{"formula": "antiferrodistortive SrTiO3", "case": "vacancy–H complex (V(Sr)–H(i)), charge 0, spin 1/2, about C1 symmetry, nucleus: Ti with 6 O at 1.84 to 2.10 Å, 2.06 Å from the atom with the most spin", "xc": "HSE", "remark": "this charge is never the stable one; some of the distortion may be the host's own", "A_iso(⁴⁷Ti) [MHz]": 3.50, "A_dip(⁴⁷Ti) (A∥ = A_iso + 2A_dip) [MHz]": -0.21, "⁴⁷Ti quadrupolar coupling constant [MHz]": -13.1, "quadrupolar asymmetry parameter η_Q": 0.59, "Voronoi spin population of the atom [electrons]": -0.028, "local s-channel spin population (PAW-sphere projection) [electrons]": -0.001}
{"formula": "rutile TiO2", "case": "Ga at the Ti position, charge 0, spin 1/2, about C1 symmetry, nucleus: Ti with 6 O at 1.91 to 2.02 Å, 4.57 Å from the atom with the most spin", "xc": "r²SCAN on HSE06 geometries", "remark": "in a test radical the isotropic part was over 25% off the all-electron value", "A_iso(⁴⁷Ti) [MHz]": -0.23, "A_dip(⁴⁷Ti) (A∥ = A_iso + 2A_dip) [MHz]": -0.15}